Relaxed structures from a DFT study of Ag at the coincidence interface of Ru(0001) with β-Si3N4(0001)

They can include metastable forms and reference structures, such as a clean host or a free molecule. Learned potentials proposed many of the starting structures, and made any amorphous part.

A slab (AgN96Ru150Si72, net moment 0.9 μB), relaxed in r2SCAN with the first 67 atoms held:
319
Lattice="13.5215 0 0 -6.7608 11.71 0 0 0 35.77" pbc="T T F"
N 11.282 1.07 15.294
N 2.063 1.39 15.295
N 6.953 1.432 15.294
N 4.525 4.998 15.295
N 0.169 5.326 15.295
N 8.827 5.316 15.28
N -2.257 8.893 15.28
N 2.044 9.211 15.294
N 6.948 9.215 15.28
Si 5.221 1.648 15.429
Si -1.186 2.462 15.429
Si 9.543 3.704 15.356
Si -1.563 5.524 15.421
Si 5.563 6.399 15.421
Si 2.723 7.604 15.429
Si 5.194 9.401 15.356
Si -1.219 10.318 15.356
Si -4.003 11.5 15.421
N 4.496 0.027 15.486
N -2.228 3.9 15.486
N 4.488 7.787 15.486
N 9.013 0.001 16.692
Si 10.805 0.17 16.692
Si 7.971 1.469 16.692
N 8.974 2.833 16.679
N 2.252 3.904 16.69
Si 8.375 6.158 16.708
N -4.508 7.808 16.66
Si -2.761 8.08 16.708
Si 7.904 9.185 16.708
Si 1.502 10.075 16.692
N -0.181 10.261 16.679
N 4.724 10.329 16.679
Si 1.597 2.174 16.758
N -0.166 2.264 16.848
N 4.882 2.631 16.848
Si 4.079 4.202 16.758
Si 1.082 5.337 16.758
N 2.041 6.818 16.848
N -2.109 6.414 16.856
N 6.606 6.427 16.856
N -4.501 10.583 16.856
Ru -3.128 5.488 18.645
Ru 6.313 7.772 18.645
Ru -3.189 10.163 18.645
Ru 2.24 0.791 18.666
Ru -0.457 0.888 18.69
Ru 6.22 3.066 18.69
Ru 9.002 3.11 18.708
Ru 4.955 5.45 18.666
Ru 7.588 5.405 18.734
Ru -0.438 5.472 18.666
Ru -1.716 7.775 18.734
Ru 0.995 7.76 18.69
Ru -0.434 10.147 18.708
Ru -5.877 10.243 18.734
Ru 4.95 10.166 18.708
Ru 4.944 0.763 18.763
Ru 3.578 3.05 18.85
Ru -1.814 3.144 18.763
Ru 0.849 3.183 18.85
Ru 2.329 5.48 18.85
Ru -4.508 7.808 18.815
Ru 3.627 7.806 18.763
Ru 7.614 0.785 18.866
Ru 10.392 0.82 18.866
Ru 2.272 10.108 18.866
Ag 6.744 3.887 6.278
N 4.525 0.007 6.502
N -2.243 3.909 6.499
N 4.501 7.795 6.508
N 11.242 1.078 6.694
N 2.071 1.434 6.702
N 6.965 1.575 6.71
N 4.656 4.873 6.719
N 8.714 5.245 6.708
N 0.231 5.314 6.699
Si 5.544 6.292 6.679
N -2.256 8.861 6.687
N 2.02 9.207 6.704
N 6.969 9.239 6.692
Si 2.816 0.038 6.948
Si 12.093 2.411 6.942
Si -1.349 5.354 6.943
Si 5.381 9.225 6.928
Si -1.437 10.213 6.935
Si 5.358 1.472 6.963
Si 9.597 3.91 6.957
Si 2.84 7.849 6.957
Si 10.766 0.179 8.041
N -4.501 7.794 8.045
Si -2.758 7.988 8.04
Si 7.971 9.221 8.035
Si 1.541 10.086 8.046
Si 7.992 1.424 8.079
Si 1.553 2.3 8.054
N -0.227 2.515 8.149
N 2.263 3.908 8.07
Si 4.012 4.101 8.07
Si 1.232 5.331 8.056
Si 8.271 6.204 8.068
N -2.075 6.329 8.139
N 4.695 10.246 8.132
N -0.237 10.359 8.136
N -4.451 10.647 8.147
N 2.243 11.708 8.053
N 4.664 2.421 8.191
N 9.092 2.826 8.173
N 6.534 6.434 8.157
N 2.324 6.736 8.154
N 11.295 0.999 9.561
N 1.98 1.426 9.572
N 7 1.471 9.57
Si 5.236 1.613 9.646
Si -1.214 2.442 9.62
Si 9.507 3.735 9.63
N -2.244 3.9 9.551
N 4.531 4.914 9.574
N 8.754 5.326 9.564
N 0.249 5.382 9.569
Si -1.507 5.523 9.62
Si 5.543 6.366 9.58
Si 2.744 7.633 9.622
N 4.507 7.819 9.557
N -2.22 8.802 9.554
N 1.975 9.229 9.566
N 7.01 9.285 9.557
Si 5.249 9.432 9.601
Si -1.222 10.257 9.609
Si -4.035 11.538 9.622
N -2.258 11.703 9.56
Si 10.773 0.183 11.003
Si 7.977 1.424 11.013
Si 1.537 2.292 11.013
N -0.227 2.465 11.046
N 9.012 2.864 11.036
N 2.253 3.904 11.016
Si 4.009 4.096 11.012
Si 1.218 5.334 11.012
Si 8.285 6.196 10.998
N -2.022 6.374 11.041
N 6.526 6.37 11.034
N 2.252 6.77 11.048
N -4.508 7.805 10.994
Si -2.754 7.987 10.995
Si 7.977 9.233 10.996
Si 1.536 10.094 11.004
N -0.229 10.277 11.025
N 4.74 10.282 11.024
N -4.511 10.673 11.046
N 2.254 11.709 11.009
N 4.735 2.475 11.059
N 11.288 1.032 12.447
N 8.769 5.327 12.439
N -2.239 8.837 12.435
N 2.007 9.225 12.448
N 6.987 9.257 12.437
N 4.503 0.003 12.496
N 2.01 1.421 12.456
N 6.983 1.454 12.452
Si 5.222 1.619 12.509
Si -1.212 2.474 12.5
Si 9.512 3.722 12.475
N -2.252 3.906 12.493
N 4.523 4.937 12.457
N 0.225 5.356 12.455
Si -1.534 5.52 12.496
Si 5.548 6.378 12.487
Si 2.749 7.618 12.5
N 4.506 7.805 12.496
Si 5.224 9.418 12.465
Si -1.218 10.283 12.468
Si -4.014 11.525 12.497
N 9.014 0 13.911
Si 10.777 0.181 13.882
Si 7.976 1.435 13.886
Si 1.538 2.287 13.895
N -0.219 2.464 13.94
N 4.735 2.486 13.945
N 9.019 2.866 13.895
N 2.252 3.905 13.918
Si 4.011 4.097 13.895
Si 1.209 5.333 13.895
Si 8.294 6.196 13.873
N -2.03 6.381 13.936
N 6.538 6.376 13.935
N 2.24 6.765 13.941
N -4.508 7.808 13.891
Si -2.754 7.993 13.873
Si 7.974 9.234 13.872
Si 1.529 10.093 13.883
N -0.232 10.282 13.892
N 4.733 10.273 13.891
N -4.511 10.666 13.938
Ru 0.914 1.538 20.808
Ru 3.59 1.502 20.829
Ru 6.286 1.565 20.815
Ru 11.733 1.575 20.816
Ru -0.495 3.942 20.829
Ru 4.968 3.925 20.808
Ru 7.649 3.887 20.795
Ru 10.34 3.92 20.768
Ru 0.873 6.242 20.807
Ru 9.008 6.202 20.791
Ru 3.661 6.261 20.828
Ru -3.117 8.603 20.791
Ru -0.434 8.584 20.795
Ru 2.259 8.562 20.817
Ru 4.985 8.6 20.769
Ru 7.627 8.61 20.79
Ru -1.807 10.896 20.767
Ru 6.304 10.945 20.794
Ru 8.991 1.58 20.888
Ru 2.252 3.901 20.854
Ru -1.828 6.235 20.871
Ru 6.312 6.271 20.871
Ru -4.489 10.912 20.87
Ru 0.894 10.898 20.888
Ru 3.634 10.936 20.889
Ru 2.248 0.773 22.945
Ru 0.883 3.118 22.949
Ru 3.617 3.111 22.948
Ru -0.456 5.471 22.944
Ru 2.256 5.482 22.948
Ru 4.964 5.465 22.944
Ru 7.664 5.461 22.939
Ru 10.348 5.46 22.947
Ru -1.802 7.811 22.941
Ru 6.311 7.824 22.947
Ru -3.144 10.14 22.947
Ru 7.656 10.149 22.94
Ru 4.962 0.764 22.965
Ru 7.645 0.776 22.958
Ru 10.369 0.796 22.958
Ru 13.065 0.784 22.954
Ru 6.306 3.118 22.953
Ru 9.012 3.144 22.954
Ru 11.701 3.128 22.964
Ru 0.906 7.809 22.953
Ru 3.616 7.819 22.965
Ru 9.013 7.807 22.959
Ru -0.471 10.138 22.955
Ru 2.265 10.14 22.957
Ru 4.976 10.14 22.955
Ru 0.903 1.561 25.111
Ru 3.601 1.559 25.109
Ru 6.306 1.562 25.114
Ru 9.011 1.56 25.114
Ru 11.722 1.56 25.115
Ru -0.451 3.903 25.109
Ru 2.252 3.901 25.088
Ru 4.954 3.903 25.111
Ru 7.659 3.904 25.107
Ru 10.361 3.905 25.112
Ru -1.807 6.244 25.115
Ru 0.899 6.24 25.111
Ru 3.606 6.24 25.11
Ru 6.31 6.246 25.114
Ru 9.01 6.242 25.103
Ru -3.155 8.584 25.102
Ru -0.453 8.583 25.107
Ru 2.251 8.579 25.114
Ru 4.961 8.587 25.113
Ru 7.661 8.587 25.102
Ru -4.507 10.924 25.116
Ru -1.806 10.922 25.113
Ru 0.901 10.925 25.115
Ru 3.605 10.928 25.116
Ru 6.311 10.928 25.109
Ru -0.449 0.778 27.248
Ru 2.252 0.778 27.237
Ru 4.955 0.776 27.25
Ru 7.661 0.777 27.24
Ru 10.365 0.777 27.241
Ru 0.9 3.12 27.241
Ru 3.604 3.118 27.241
Ru 6.307 3.121 27.248
Ru 9.011 3.121 27.241
Ru -0.453 5.46 27.237
Ru 2.253 5.461 27.24
Ru 4.956 5.461 27.236
Ru 7.662 5.463 27.239
Ru 10.362 5.463 27.242
Ru -1.807 7.804 27.24
Ru 0.898 7.801 27.249
Ru 6.311 7.804 27.242
Ru -3.157 10.142 27.242
Ru -0.452 10.143 27.241
Ru 2.252 10.145 27.242
Ru 4.958 10.146 27.241
Ru 7.661 10.143 27.24
Ru 11.717 3.121 27.251
Ru 3.606 7.803 27.251
Ru 9.013 7.803 27.253
Ru 0.899 1.561 29.289
Ru 3.605 1.556 29.288
Ru 6.309 1.559 29.288
Ru 9.012 1.557 29.288
Ru 11.719 1.556 29.288
Ru -0.453 3.899 29.288
Ru 2.253 3.899 29.281
Ru 4.953 3.897 29.288
Ru 7.662 3.9 29.287
Ru 10.363 3.901 29.288
Ru -1.803 6.241 29.293
Ru 0.903 6.24 29.288
Ru 3.604 6.242 29.288
Ru 6.307 6.241 29.293
Ru 9.012 6.241 29.29
Ru -3.156 8.583 29.29
Ru -0.454 8.584 29.288
Ru 2.25 8.581 29.288
Ru 4.96 8.584 29.288
Ru 7.66 8.583 29.29
Ru -4.509 10.927 29.294
Ru -1.806 10.923 29.288
Ru 0.901 10.926 29.288
Ru 3.603 10.927 29.289
Ru 6.31 10.923 29.287
